Computed values

According to HSE06 on r2SCAN geometries, an O atom (bonded to 1 Ga and 2 Zn; 2.73 Å from the defect) at interstitial H (charge -1; as H on metal; nearest metals Ga at 1.6 Å, In at 2.3 Å, Zn at 2.7 Å, Ga at 3.0 Å and Ga at 3.0 Å) in low-density amorphous InGaZnO4 (4.75 g/cm³) (remark: such values missed their lab check; a learned potential made the glass; usually not the lowest form at this charge; includes a lasting rearrangement of the glass) has an oxygen-17 quadrupolar coupling C_Q of 4.22 MHz.